Calculated properties

Crystal; System; Theory; Remark; Result
bare α-Al2O3(0001); ordered monolayer of the amine C18H39N (R-NH2 → RNH2*, R = octadecyl), 3.41 molecules per nm², 2 per cell; r2SCAN+rVV10 on rev-vdW-DF2 geometries; not checked against measurements; monolayer formation energy per molecule from the uncoated substrate and the vapor (negative values favorable) -3.31 eV
bare (100)-oriented copper surface; ordered monolayer of the carboxylic acid C7H6O2 (R-COOH → RCOO* + ½ H2, R = phenyl), 5.26 molecules per nm², 2 per cell; BEEF-vdW on rev-vdW-DF2 geometries; not checked against measurements; "monolayer formation energy per molecule from the uncoated substrate and the vapor (negative values favorable) -0.76 eV; φ (uncoated substrate) 4.74 eV"
anatase-type TiO2 with a clean exposed (101) plane; ordered monolayer of the carboxylic acid C12H24O2 (R-COOH → RCOO* + H*, R = undecyl, H* on a surface anion), 5.17 molecules per nm², 2 per cell; BEEF-vdW on rev-vdW-DF2 geometries; not checked against measurements; monolayer formation energy per molecule from the uncoated substrate and the vapor (negative values favorable) -1.37 eV
bare (001) surface of the monoclinic polymorph of HfO2; ordered monolayer of the phosphonic acid C2H7O3P (R-PO(OH)2 → RPO3H* + H*, R = ethyl, H* on a surface anion), 2.53 molecules per nm², 2 per cell; BEEF-vdW on rev-vdW-DF2 geometries; "not checked against measurements; protons moved, so the layer isn't quite the equation's product; includes a rearrangement of the surface"; monolayer formation energy per molecule from the uncoated substrate and the vapor (negative values favorable) -2.96 eV